First-principles data

We ran LAK on r2SCAN geometries on a Zn atom (bonded to 5 O; 3.17 Å from the defect) at an O vacancy holding one H (charge -1; as H on metal; the missing O was bonded to 2 Ga and 1 Zn; nearest metals Zn at 1.6 Å, Ga at 1.8 Å, Ga at 1.9 Å, Zn at 3.2 Å and In at 3.3 Å) in amorphous InGaZnO4 (remark: such values missed their lab check; a learned potential made the glass; it may ionize in a larger cell; metals trap two of the electrons, and in HSE06 such forms are almost never as stable as charge +1) and found that its quadrupole coupling C_Q of ⁶⁷Zn is 23.0 MHz.